According to r²SCAN+rVV10, melt-quenched amorphous Ge₃₃Te₂₁Se₃₄S₁₂ (remark: a learned potential made the glass) has a mass density of 4.481 g/cm3, a tensile modulus of 21.7 GPa, an average coordination number of 2.68, an average bond length d_avg of 2.442 angstrom and a ΔE_form of -0.139 eV atom⁻¹.
According to r²SCAN+rVV10, melt-quenched amorphous Ge₁₀Sb₂₀Te₄₈Se₂₂ (remark: a learned potential made the glass) has a mass density of 5.386 g/cm3, a tensile modulus of 19.3 GPa, an average coordination number of 2.54, an average bond length d_avg of 2.707 angstrom and a ΔE_form of -0.0373 eV atom⁻¹.
At the r²SCAN+rVV10 level, amorphous La66Zr34 oxide (remark: a learned potential made the glass) shows a mass density of 5.986 g/cm3, a tensile modulus of 95.8 GPa, a cation coordination number (mean) of 6.57, an average bond length d_avg of 2.365 angstrom and a ΔE_form of -3.70 eV atom⁻¹.
According to r2SCAN, a-Ni₆₅Ti₃₅ (remark: a learned potential made the glass) has a mass density of 7.318 g/cm3, an average coordination number of 12.2, an average bond length d_avg of 2.602 angstrom and a ΔE_form of -0.308 eV atom⁻¹.
At the r²SCAN+rVV10 level, melt-quenched amorphous 40.8Al₂O₃·47.9SiO₂·11.3TiO₂ (remark: a learned potential made the glass) shows a mass density of 2.920 g/cm3, a tensile modulus of 111 GPa, a cation coordination number (mean) of 4.37, an average bond length d_avg of 1.760 angstrom and a ΔE_form of -3.10 eV atom⁻¹.
At the r²SCAN+rVV10 level, amorphous Ge22As13Se59Te6 (remark: a learned potential made the glass) shows a mass density of 4.343 g/cm3, a tensile modulus of 15.4 GPa, an average coordination number of 2.58, an average bond length d_avg of 2.417 angstrom and a ΔE_form of -0.129 eV atom⁻¹.
At the r²SCAN+rVV10 level, melt-quenched amorphous 76.5HfO₂·23.5La₂O₃ (remark: a learned potential made the glass) shows a mass density of 8.075 g/cm3, a tensile modulus of 109 GPa, a cation coordination number (mean) of 6.46, an average bond length d_avg of 2.261 angstrom and a ΔE_form of -3.76 eV atom⁻¹.
At the r²SCAN+rVV10 level, melt-quenched amorphous Sb₄₇Te₄₀Se₁₃ (remark: a learned potential made the glass) shows a mass density of 5.818 g/cm3, a tensile modulus of 22.5 GPa, an average coordination number of 2.73, an average bond length d_avg of 2.862 angstrom and a ΔE_form of -0.0274 eV atom⁻¹.
According to r2SCAN, a-Ta₇₉Cu₁₅Ti₆ (remark: a learned potential made the glass) has a mass density of 14.76 g/cm3, an average coordination number of 12.6, an average bond length d_avg of 2.935 angstrom and a ΔE_form of 0.164 eV atom⁻¹.
At the r²SCAN+rVV10 level, melt-quenched amorphous Si₀.₈₄Sr₀.₁₆O₀.₂₉₁N₁.₀₃₃ (remark: a learned potential made the glass) shows a mass density of 3.219 g/cm3, a tensile modulus of 165 GPa, a cation coordination number (mean) of 4.48, an average bond length d_avg of 1.980 angstrom and a ΔE_form of -1.53 eV atom⁻¹.
According to r²SCAN+rVV10, amorphous Sn44Ge26Zn25In5 oxide (remark: a learned potential made the glass) has a mass density of 5.916 g/cm3, a tensile modulus of 105 GPa, a cation coordination number (mean) of 5.15, an average bond length d_avg of 1.999 angstrom and a ΔE_form of -1.71 eV atom⁻¹.
At the a learned potential level, melt-quenched amorphous Ge₁₈As₂₇Te₅₅ shows a mass density of 5.196 g/cm3, a total atomic number density of 30.24 atoms/nm³ and an average coordination number of 2.717.
According to r²SCAN+rVV10, melt-quenched amorphous 68.4SiO₂·13.2Na₂O·10.5P₂O₅·7.9B₂O₃ (remark: a learned potential made the glass) has a mass density of 2.318 g/cm3, a tensile modulus of 48.3 GPa, a cation coordination number (mean) of 4.15, an average bond length d_avg of 1.781 angstrom and a ΔE_form of -2.72 eV atom⁻¹.
At the r2SCAN level, a-Fe₇₇P₂₃ (remark: a learned potential made the glass) shows a mass density of 7.061 g/cm3, an average coordination number of 12.2, an average bond length d_avg of 2.559 angstrom and a ΔE_form of -0.135 eV atom⁻¹.
At the r²SCAN+rVV10 level, melt-quenched amorphous 86.2HfO₂·11.3SiO₂·2.6Ta₂O₅ (remark: a learned potential made the glass) shows a mass density of 8.600 g/cm3, a tensile modulus of 140 GPa, a cation coordination number (mean) of 6.11, an average bond length d_avg of 2.066 angstrom and a ΔE_form of -3.60 eV atom⁻¹.
At the r²SCAN+rVV10 level, melt-quenched amorphous 51.9HfO₂·25.9Ta₂O₅·22.2Al₂O₃ (remark: a learned potential made the glass) shows a mass density of 7.420 g/cm3, a tensile modulus of 135 GPa, a cation coordination number (mean) of 5.70, an average bond length d_avg of 1.995 angstrom and a ΔE_form of -3.31 eV atom⁻¹.